formula & symmetry & method & low-frequency dielectric constant \\
\hline
monoclinic Ca2OBrI & No. 12 & r²SCAN & 7.3 \\